{"formula": "bare Mo(110) versus amorphous SiO2 with 4.1 OH per nm²", "case": "initial uptake of Mo(CO)6 after the inhibitor methanesulfonic acid (100 Pa; a layer with a one-molecule gap in each cell wherever it stays), precursor at 10 Pa", "xc": "transition-state theory on optB88-vdW//r2SCAN+rVV10 (no better than guessing on published processes)", "remark": "r2SCAN+rVV10 missed its lab check on sticking probabilities; first steps on ideal surfaces, not a film's selectivity; one patch of a glass that a learned potential made; the limits are for a further step that takes 1 s or no time; the slab has a lower form; this approach missed its lab check on selectivity; uptake on Mo(110) may be too low", "lower estimate of log10 of the relative uptake rate, Mo(110) vs. SiO2, at T = 150 °C": -4.0, "lower estimate of log10 of the relative uptake rate, Mo(110) vs. SiO2, at T = 250 °C": -4.1, "orders of magnitude by which uptake on Mo(110) is faster than on SiO2 at 150 °C, upper limit": -2.7, "orders of magnitude by which uptake on Mo(110) is faster than on SiO2 at 250 °C, upper limit": -3.1}